DFT results

| crystal | symmetry | case | experiment | method | theoretical band gap [eV] |
|---|---|---|---|---|---|
| KLi2LuSb2 | P-3m1 | (11-20) surface, 9.2 Å film | - | HSE | 1.4 |
| In2Ba3As4 | C2/m | - | - | HSE | 0.6 |
| MoHfAs | P-62m | (10-10) surface, film 12.2 angstroms in thickness | - | HSE | 0.0 |
| InAgSe2 | P3m1 | (11-20) surface, film 6.4 angstroms in thickness | bulk InAgSe2 (chalcopyrite, I-42d): band gap = 1.24 eV (300 K) | GGA-PBEsol | 0.8 |
| Y3ScIn2N6 | Pmmm | - | - | DFT-LDA | 0.6 |
| In5Cu | I4/mcm | - | - | HSE | 0.0 |
| RuSbAs | P21/c | (0 1 0) surface, film 16.1 angstroms in thickness | - | HSEsol | 0.5 |
| CaPd4Ge2 | P42/mnm | (001) surface, 9.6 Å film | - | HSE | 0.0 |
| NbMo4Cr | P4/mmm | (101) surface, 11.8 Å film | - | DFT-LDA | 0.0 |
| ZnNi4 | - | (110) film, around 12 Å thick, {210} surface in the parent cubic setting, substitutional Co on the outermost Ni sites | - | HSE | 0.0 |
| In2PdSc | C2/m | (1 1 0) surface, film 9.0 angstroms in thickness | - | HSE12 | 0.0 |
| Zn3Hg2Se4Te | R3m | (0 1 0) surface, film 4.2 angstroms in thickness | - | HSE | 2.5 |